Ba2IrO6 [Fm-3m] was studied in r²SCAN, where its density of states within about 0.4 eV of the Fermi level equals 0.616 states/eV per atom.

A V(Sr)× center (site 1 of 2) in Sr₄MoAlO₈ [No. 65] (supercell size: 28 atoms) was studied in BEEF-vdW, where its density of states within about 0.4 eV of the Fermi level equals 0.001 states/eV per atom and its net spin moment of the cell equals 0.000 μB.

Within r²SCAN, a V(Ag)× center (next to 8 Ag, 2 Au and 1 Sn) in Au₃Ag₇Sn [No. 156] (supercell size: 33 atoms) is found to have a density of states within about 0.4 eV of the Fermi level of 0.285 states/eV per atom.

Ba4SnSi3Ge4 [P1] was studied in r²SCAN, where its density of states within about 0.4 eV of the Fermi level equals 0.182 states/eV per atom and its energy of mixing from BaSiGe and BaSnGe in the P2/c structure equals 11.04 meV/atom.